[TASK on r2SCAN geometries] rhombohedral InGaZnO₄ (R3m) with Ce substituting for 25% of the Ga (3.1×10²¹ dopants per cm³), layered Ga/Zn ordering, periodically repeated neutral impurities, r2SCAN lattice of the pure host crystal, spin-orbit coupling not included (remark: not checked against measurements; dopant states pin the Fermi level, so the carrier count is an estimate): mean energy of the second-lowest minority-spin Ce f level in the conduction band (above the valence band edge) = 4.79 eV, bottom of the second-lowest minority-spin Ce f level in the conduction band (above the valence band edge) = 4.40 eV, top of the second-lowest minority-spin Ce f level in the conduction band (above the valence band edge) = 5.49 eV, filling of the second-lowest minority-spin Ce f level in the conduction band = 0.0 %, share on Ce of the second-lowest minority-spin Ce f level in the conduction band = 92 %